DFT results

compound  space group  case  functional  result
Ca3GaSi3  Imm2  -  DFT (r2SCAN)  shear modulus μ 42.5 GPa; E-modulus 103 GPa; Poisson's ratio (μ) 0.21; ρ_calc 2.84 g cm⁻³; bulk modulus B 57.7 GPa; universal anisotropic index 0.19
AgVO2F2  P2_1/m  -  hybrid DFT (HSE06)  calculated band gap 2.56 eV
K6InBi3  P-1  -  r²SCAN+rVV10  mean atoms-in-molecules (AIM) basin volume for K 26.6 Å^3; mean atoms-in-molecules (AIM) basin volume for In 37.8 Å^3; mean atoms-in-molecules (AIM) basin volume for Bi 72.0 Å^3
Y2Co2SnSiC  Cm  119Sn Mössbauer spectrum  DFT (r2SCAN)  chemical isomer shift of tin relative to SnO2 or CaSnO3 1.76 mm/s; Sn quadrupole splitting -0.89 mm/s; electric field gradient (EFG) V_zz at tin nuclei 10.8 ×10²¹ V/m²; electric field gradient asymmetry η at the tin nucleus 0.11
Mg3Ag4Zn2In2  P-3m1  -  DFT (r2SCAN)  resistivity–mean free path product along the worst axis 17.1 ×10⁻¹⁶ Ω m²
C26H22N4O6  P-1  -  r²SCAN+rVV10  V/N 9.0 Å^3/atom
Ni6Zn5Ga  P2/m  -  DFT (r2SCAN)  interband imaginary permittivity ε″ at 0.5 eV 22; interband imaginary permittivity ε″ at 0.75 eV 20; interband imaginary permittivity ε″ at 1 eV 19; interband imaginary permittivity ε″ at 1.25 eV 20; interband imaginary permittivity ε″ at 1.5 eV 19; interband imaginary permittivity ε″ at 2 eV 13
GdClF2  Cmcm  -  DFT (r2SCAN)  net magnetic moment μ 1.75 μ_B/atom
LaScO2S  P4mm  -  DFT (r2SCAN)  V/N 18.4 Å^3/atom
LaCrO4Br  C2/m  -  DFT (r2SCAN)  mean atoms-in-molecules (AIM) basin volume for La 19.0 Å^3; mean atoms-in-molecules (AIM) basin volume for Cr 7.2 Å^3; mean atoms-in-molecules (AIM) basin volume for Br 36.3 Å^3; mean atoms-in-molecules (AIM) basin volume for O 16.6 Å^3
FeNb2O6  P4_2/mnm  -  r²SCAN+U  electron effective mass m* 1.80 m_e
NaLiPtF6  P-31c  -  hybrid DFT (HSE06)  calculated band gap 4.88 eV
Sr4RhZn3  Pmm2  -  DFT (r2SCAN)  second-order elastic constant C44 21.0 GPa; second-order elastic constant C55 15.2 GPa; second-order elastic constant C66 15.7 GPa
BaNbF7  Pa-3  -  DFT (r2SCAN)  electron effective mass m* 45.00 m_e
C24H26Cd2N4O10  P-1  -  hybrid DFT (HSE06)  calculated band gap 4.57 eV
Sc4OsCu2Ga  R-3m  -  DFT (r2SCAN)  mean interband ε″ (800–2500 nm) 32